Calculated properties

CF2 on amorphous HfO2 with fluorine at 6.7 per nm², associative (non-dissociative) adsorption at 0.84 nm⁻²
functional: r²SCAN+rVV10
remark: one small patch, and a learned potential made the glass; the surface is metastable, as it has a lower form; at best metastable, as a reacted form is lower in r2SCAN+rVV10; a bond of the surface opens
shortest C(adsorbate)-Hf(surface) bond length: 2.29 Å
shortest C(adsorbate)-O(surface) bond length: 1.42 Å
largest change in C–F bond distance upon adsorption: 0.082 Å